{"compound": "GeBi2Sb2Te7", "space_group": "P3m1, trigonal", "method": "DFT (LDA)", "elastic constant C13 [GPa]": 29.92, "elastic constant C33 [GPa]": 57.49, "elastic constant C44 [GPa]": 39.53}